Calculated properties

formula; symmetry; case; method; remark; result
BaRhBiO₆; P312, #149; neutral O vacancy defect (Vac_O), periodic cell with 27 atoms; r²SCAN; -; "net μ_spin per cell 4 Bohr magnetons; maximum site-projected spin moment 0.797 Bohr magnetons"
Ta₄Mo₃(0001) surface; R3̄m, #166; film thickness 19.6 Å; HSE03; -; density of states within about 0.2 eV of the Fermi energy 0.691 states/eV per atom
Cu2HfS3; P21/m; -; GGA-PBEsol; -; lowest zone-center optical phonon frequency (negative if imaginary) 54.54 1/cm
ordered Mg₀.₁₂₅Cd₀.₈₇₅O; P3m1, #156; Cu dopant on a Cd site (Cu_Cd) (site 1 of 3), 14.3% Cu doping; HISS; -; "calculated largest energy gap near the Fermi level 1.985 eV; calculated gap between the highest occupied and lowest unoccupied levels 1.985 eV; net μ_spin per cell 1 Bohr magnetons; maximum site-projected spin moment 0.807 Bohr magnetons"
In3Ga2Sb5; F222; Ge substituting for Sb (site 3 of 3), 1 in 15; HSE; -; substitution energy E_sub 1.06 eV
ZrPbO₄; I4₁md, #109; -; r²SCAN; -; me* 0.29 m0
Au₈Ga₂Sb(110) surface; C2/m, #12; film thickness 7.5 Å; HSE; doubtful; density of states within about 0.2 eV of the Fermi energy 0.201 states/eV per atom
mitrofanovite Pt₃Te₄; R3̄m, #166; Ir dopant on a Pt site (Ir_Pt) (next to 3 Pt and 3 Te), 8.33% Ir doping; r²SCAN; doubtful; c 36.96 Å
LaCuIn₂(100) surface; Cmcm, #63; film thickness 9.0 Å; r²SCAN; -; density of states within about 0.2 eV of the Fermi energy 0.524 states/eV per atom
TaPd(110) surface; P4/nmm, #129; film thickness 7.0 Å; HSE; -; calculated bandgap energy 0.00 eV
Ir₈Cu(100) surface; I4/mmm, #139; film thickness 12.1 Å; r²SCAN; -; "mean nearest-neighbour distance 2.614 Å; film thickness t from the outermost nuclear positions 10.61 Å; shortest interatomic distance d_min 2.564 Å"
Y₈Sn₅Bi; I4̄, #82; neutral Bi-on-Y antisite (Bi_Y) (site 1 of 2), periodic cell with 28 atoms; HISS; -; density of states within about 0.4 eV of the Fermi energy 0.337 states/eV per atom